DFT results

When monoclinic GePbSi2C3Sn [Cm, monoclinic] is calculated with PET-MAD-S 1.6 (machine-learned potential), the lowest optical phonon frequency at Γ (imaginary shown as negative) is 96.95 cm^-1. When tetragonal YZrSb [P4/nmm, tetragonal] is calculated with HSE, the lowest optical phonon frequency at Γ (imaginary shown as negative) is 91.18 cm^-1. We ran HSE06+D3 on triclinic AgInP2Se5S [P1, triclinic] and found that its volume per atom is 24.9 Å³/atom. When hexagonal Ti3Pt [P6_3/mmc, hexagonal] is calculated with GGA-PBEsol, the electronic DOS in a window of about ±0.2 eV centered on the Fermi energy is 1.280 states/eV per atom.